At the DFT-r2SCAN level, Zr7Te (Fm-3m) shows a shear modulus of 35.6 GPa, a Young's modulus of 95.1 GPa, a Poisson ratio of 0.33, a density of 7.03 g/cm³, a hydrostatic bulk modulus of 95.9 GPa and a universal anisotropy index of 1.9.

At the r2SCAN+U level, PbMnIrO$_{6}$ (P$\bar{3}$1c) shows a largest spin moment within a sphere of 2.61 μB.

At the DFT-HSE06 level, BiIn2Se4 (Imma) shows a calculated band gap with spin-orbit coupling of 0.00 eV.

At the r2SCAN+rVV10 level, C40H32N2O4 (P-1) shows a mean electron mass of 24.00 electron masses.

At the DFT-r2SCAN level, Zr$_{2}$TaGe$_{2}$ (P4/mbm) shows a volume of 18.4 Å³ per atom.

At the DFT-r2SCAN level, La$_{6}$RhIr$_{2}$Pt (R3) shows an interband ε2 (3 eV) of 14 and an interband ε2 (5 eV) of 8.3.

At the DFT-r2SCAN level, Ca$_{2}$SnBiN (P4/mmm) shows an absorption of a small sphere in water (400 to 700 nm) of 21 μm²/μm³ and an absorption of a small sphere in water (700 to 1350 nm) of 5.9 μm²/μm³.

According to DFT-r2SCAN, the 121Sb Mössbauer spectrum of Ti4CSb (C2/c) has an isomer shift against InSb (Sb) of 1.70 mm/s, a quadrupole coupling (Sb) of -3.13 mm/s, a field gradient Vzz (Sb) of 7.14 ×10²¹ V/m² and a field gradient's asymmetry (Sb) of 0.62.

According to DFT-r2SCAN, Sr$_{3}$EuZr$_{4}$O$_{12}$ (Pm) has a calculated least direct gap of 0.47 eV.

According to DFT-r2SCAN, ZrAu (P4/mmm) has an electrons per atom (filled shells, Zr 4d) of 3.1, a band centre from the Fermi level (filled shells, Zr 4d) of -2.15 eV, an electrons per atom (filled shells, Au 5d) of 9.5 and a band centre from the Fermi level (filled shells, Au 5d) of -5.15 eV.

At the r2SCAN+rVV10 level, TlPmGeS$_{4}$ (P2$_{1}$/m) shows a mean Bader charge (Tl) of 0.70 e, a mean Bader charge (Pm) of 1.98 e, a mean Bader charge (Ge) of 1.39 e and a mean Bader charge (S) of -1.02 e.

According to DFT-r2SCAN, YCo6Ge6 (Immm) has a plasma frequency of 2.09 eV, a rms Fermi velocity of 3.31 ×10⁵ m/s, a resistivity times mean free path of 39.1 ×10⁻¹⁶ Ω m², a lowest plasma frequency of 1.49 eV, a highest plasma frequency of 2.68 eV and a resistivity times mean free path along best axis of 25.0 ×10⁻¹⁶ Ω m².

At the r2SCAN + spin-orbit coupling level, HfS$_{2}$Br$_{2}$ (P$\bar{1}$) shows a valence spin splitting of 0.00 meV, a valence spin splitting coefficient α of 0.00 eV Å, a conduction spin splitting of 0.00 meV and a conduction spin splitting coefficient α of 0.00 eV Å.

According to DFT-r2SCAN, Ac5Am (Cmmm) has a volume of 44.6 Å³ per atom.

At the r2SCAN+rVV10 level, Cs$_{2}$InBr$_{5}$ (I4mm) shows a distance to the next valence band of 0.02 eV.

According to DFT-r2SCAN, Nb5Rh4Pt (P4/mmm) has a states at the Fermi level per eV per atom of its element (Nb 4d) of 1.00, a states at the Fermi level per eV per atom of its element (Rh 4d) of 0.43 and a states at the Fermi level per eV per atom of its element (Pt 5d) of 0.26.

According to DFT-r2SCAN, BaAgAlF$_{6}$ (P312) has a volume of 16.2 Å³ per atom.

At the DFT-r2SCAN level, Ti3C (Immm) shows a states at the Fermi level of 0.90 per eV per atom.

At the r2SCAN shifted to the HSE06 gap + spin-orbit coupling level, AgBi2Se3F (P21/m) shows a calculated onset above band gap of 0.31 eV, an onset of direct absorption at 10 per μm of 1.27 eV, a direct absorption at 589 nm of 44 per μm and an efficiency of an ideal solar cell 0.5 μm thick by direct absorption of 17.9 %.

According to DFT-r2SCAN, AgTi$_{2}$Se$_{4}$ (P2/m) has an energy of formation of -1.07 eV per atom.

At the r2SCAN+U level, Ba$_{3}$Fe$_{2}$NbO$_{9}$ (P$\bar{3}$m1) shows a mean Bader basin volume (Ba) of 20.5 Å³, a mean Bader basin volume (Fe) of 7.4 Å³, a mean Bader basin volume (Nb) of 8.8 Å³ and a mean Bader basin volume (O) of 12.3 Å³.

According to DFT-r2SCAN, Mn$_{3}$Ni$_{4}$Sn (R$\bar{3}$m) has a log moment slope with log volume of 0.41 and a hydrostatic bulk modulus of 149 GPa.

According to DFT-r2SCAN, the 121Sb Mössbauer spectrum of Sr2RuSbO6 (#14) has an isomer shift against InSb (Sb) of 7.38 mm/s, a quadrupole coupling (Sb) of 1.84 mm/s, a field gradient Vzz (Sb) of -4.20 ×10²¹ V/m² and a field gradient's asymmetry (Sb) of 0.25.

According to r2SCAN+rVV10, Ba$_{2}$GeSbSe$_{5}$ (Cmc2$_{1}$) has a mean Bader charge (Ba) of 1.46 e, a mean Bader charge (Ge) of 0.79 e, a mean Bader charge (Sb) of 1.00 e and a mean Bader charge (Se) of -0.94 e.